Computed values

compound, case, theory, remark, reaction energy without zero-point or thermal corrections [eV], "ΔG_rxn (200 °C, each gas at 1 bar) [eV]", "ΔG_rxn (300 °C, each gas at 1 bar) [eV]", "ΔG_rxn (400 °C, each gas at 1 bar) [eV]"
reaction IrCp(CO)2(g) + 10 HCOOH(g) → Ir(s) + 17 CO(g) + 15/2 H2(g) + 5 H2O(g), -, r²SCAN+rVV10//rev-vdW-DF2, "this method missed its lab check, putting depositions too far uphill", 18.04, 3.03, 0.42, -2.20
the reaction Ti(CH3)2Cp2(g) + 7/2 [AlI3]2(g) + 17/2 H2(g) → Al3Ti(s) + 2 AlCp(g) + 2 Al(CH3)I2(g) + 17 HI(g), -, r²SCAN+rVV10//rev-vdW-DF2, "this method missed its lab check, putting depositions too far uphill", 22.17, 15.28, 14.01, 12.76
reaction RhF6(g) + 3 [AlH(CH3)2]2(g) → Rh(s) + 1/2 Al(CH3)3(g) + 5 Al(CH3)2F(g) + 1/2 Al(CH3)F2(g) + 3 H2(g), -, rev-vdW-DF2, "this method missed its lab check, putting depositions too far uphill", -13.90, -17.88, -18.66, -19.44
the reaction Rh(CH2CHCH2)(CO)2(g) + AlI3(g) + 1/2 H2(g) → RhAl(s) + CH3CHCH2(g) + 2 CO(g) + 3/2 I2(g), -, RPBE//rev-vdW-DF2, "this method missed its lab check, putting depositions too far uphill", 1.42, 0.17, -0.09, -0.34
reaction Co(acac)3(g) + Al(C2H5)3(g) → CoAl(s) + 15/2 C2H4(g) + 6 CO(g) + 3 H2(g), acac: acetylacetonate, r²SCAN+rVV10//rev-vdW-DF2, "this method missed its lab check, putting depositions too far uphill", 14.41, 2.51, 0.36, -1.77
the reaction 3 Ni(CH2CHCH2)Cp(g) + 1/2 [AlCl3]2(g) + 9/10 H2(g) → Ni3Al(s) + 24/5 CpH(g) + 3 HCl(g), -, optB88-vdW//rev-vdW-DF2, "this method missed its lab check, putting depositions too far uphill", 1.45, -1.00, -1.48, -1.93
the reaction Ru3(CO)12(g) → 3 Ru(s) + 6 C(s) + 6 CO2(g), -, optB88-vdW//rev-vdW-DF2, "this method missed its lab check, putting depositions too far uphill", -5.04, -7.40, -7.89, -8.35
reaction Co(Me-amd)2(g) → Co(s) + 2 CH3NCNCH3(g) + C2H4(g) + H2(g), "Me-amd: N,N'-dimethylacetamidinate", rev-vdW-DF2, "this method missed its lab check, putting depositions too far uphill", 2.35, -0.10, -0.54, -0.98